First-principles data

Crystal; Symmetry; Case; Functional; Remark; Result
TaNb2N3; R32; -; AM05; -; energy of mixing from TaN and NbN in the P-6m2 structure -2.217 meV/atom
Mo2S3Te; -; sheet; DFT-LDA; -; electron affinity 4.31 eV
Hf2PSeSCl; -; ultrathin sheet; DFT (PBEsol); doubtful; ionization energy 5.35 eV
TiMoN2; P-3m1; (10-10) face, 9.8 Å thick film; PET-OMAD-S (machine-learned potential); -; surface energy 1.82 J/m2